Compound	Space group	System	Functional	Result
ZrOS	P213	(001) surface, 11.4 Å film	PBEsol	mean distance to the nearest neighbour 2.176 Å; distance between the film's outermost nuclei 9.776 Å; shortest distance between two atoms 1.895 Å
TiCu	P-6m2	(11-20) surface, 8.1 Å film	PBE	surface energy 1.51 J/m2
tetragonal CaCdMo2O8	No. 82	-	PBEsol	lattice constant a 5.186 Å; lattice constant c 11.20 Å
InAlSb2	P3m1	(11-20) surface, 8.9 Å film	PBE0@PBE	calculated smallest direct gap 2.497 eV